1. rhombohedral hafnium tungsten carbide (HfWC2) (R-3m): PBE electronic density of states near the Fermi level (within about 0.2 eV) 0.280 states/eV per atom, mean Fermi velocity ⟨v_F⟩ 6.108 10⁵ m/s
2. cubic RhAl3 intermetallic (Pm-3m): SCAN electronic density of states near the Fermi level (within about 0.2 eV) 0.288 states/eV per atom, mean Fermi velocity ⟨v_F⟩ 6.854 10⁵ m/s
3. Co2Ag2AlAs (P3m1): PBE electronic density of states near the Fermi level (within about 0.2 eV) 0.737 states/eV per atom, spin polarisation of the electronic states near the Fermi level -11.12 %
4. Ca2CdGe (Fmmm), +2% uniaxial strain along [001]: revPBE electronic density of states near the Fermi level (within about 0.2 eV) 0.365 states/eV per atom, strain-induced change in total energy 1.991 meV atom⁻¹, longitudinal stress in uniaxial tension (+) or compression (−) 1.119 GPa
5. tetragonal Bi (elemental bismuth) (I41/amd): PBE+D3 electronic density of states near the Fermi level (within about 0.2 eV) 0.526 states/eV per atom, mean Fermi velocity ⟨v_F⟩ 14.78 10⁵ m/s
6. orthorhombic CuS2 (copper disulphide) (Pnnm): PBE+D3(BJ) electronic density of states near the Fermi level (within about 0.2 eV) 0.422 states/eV per atom
7. V2RuFe (P4/mmm): LAK (remark: doubtful) electronic density of states near the Fermi level (within about 0.2 eV) 0.935 states/eV per atom, spin polarisation of the electronic states near the Fermi level 7.62 %, largest atomic spin magnetic moment 2.313 μ_B
8. CsCl-type PdTi: LDA electronic density of states near the Fermi level (within about 0.2 eV) 1.559 states/eV per atom, mean Fermi velocity ⟨v_F⟩ 3.571 10⁵ m/s
9. tetragonal tantalum niobium sulfide (TaNbS5) (I4mm): PBEsol electronic density of states near the Fermi level (within about 0.2 eV) 0.451 states/eV per atom
10. monoclinic Ni2Pd2SiGe3 (Pm): PBE electronic density of states near the Fermi level (within about 0.2 eV) 0.327 states/eV per atom
11. orthorhombic platinum indium antimonide (Pt2InSb) (Pmn21): rev-vdW-DF2 electronic density of states near the Fermi level (within about 0.2 eV) 0.331 states/eV per atom
12. trigonal tantalum tungsten nitride (TaWN2) (P3m1): r2SCAN+rVV10 electronic density of states near the Fermi level (within about 0.2 eV) 0.583 states/eV per atom
13. tetragonal Hg2STe (P4/mmm): r2SCAN electronic density of states near the Fermi level (within about 0.2 eV) 0.437 states/eV per atom, mean Fermi velocity ⟨v_F⟩ 6.546 10⁵ m/s
14. hexagonal ZrWS2Te2 (P-6m2): PBE electronic density of states near the Fermi level (within about 0.2 eV) 0.551 states/eV per atom
15. hexagonal vanadium niobium carbide (VNbC2) (P-6m2): rSCAN electronic density of states near the Fermi level (within about 0.2 eV) 0.554 states/eV per atom, mean Fermi velocity ⟨v_F⟩ 4.573 10⁵ m/s
16. tetragonal TaGeSi (I4mm): r2SCAN electronic density of states near the Fermi level (within about 0.2 eV) 0.264 states/eV per atom, mean Fermi velocity ⟨v_F⟩ 8.125 10⁵ m/s
17. rhombohedral MoSiC2 (R3m): TPSS electronic density of states near the Fermi level (within about 0.2 eV) 0.390 states/eV per atom, mean Fermi velocity ⟨v_F⟩ 3.104 10⁵ m/s
18. orthorhombic hafnium titanium germanide (HfTiGe2) (Amm2), (001)-plane biaxial strain: +2%: PBEsol electronic density of states near the Fermi level (within about 0.2 eV) 0.492 states/eV per atom, strain-induced change in total energy 9.408 meV atom⁻¹, average in-plane stress (tensile positive) 4.235 GPa
19. SbAgSn2Al2 (P-6m2): LAK (remark: doubtful) electronic density of states near the Fermi level (within about 0.2 eV) 0.335 states/eV per atom
20. IrMoO5 (Amm2), +1.2% biaxial strain in the (001) plane: LDA electronic density of states near the Fermi level (within about 0.2 eV) 0.277 states/eV per atom, strain-induced change in total energy 6.880 meV atom⁻¹, average in-plane stress (tensile positive) 6.895 GPa
21. trigonal Nb2CN (P-3m1): LAK electronic density of states near the Fermi level (within about 0.2 eV) 0.430 states/eV per atom
22. orthorhombic NiCu7 intermetallic (Cmmm), under an applied pressure of 8 GPa: LDA electronic density of states near the Fermi level (within about 0.2 eV) 0.363 states/eV per atom
23. orthorhombic lithium lanthanum tin phosphide (LiLaSnP2) (Pmmm): PBEsol electronic density of states near the Fermi level (within about 0.2 eV) 0.291 states/eV per atom
24. rhombohedral IrPt intermetallic (R-3m), (10-10)-plane biaxial strain: +3%: r2SCAN+rVV10 electronic density of states near the Fermi level (within about 0.2 eV) 1.351 states/eV per atom, mean Fermi velocity ⟨v_F⟩ 4.683 10⁵ m/s, strain-induced change in total energy 39.30 meV atom⁻¹, average in-plane stress (tensile positive) 13.55 GPa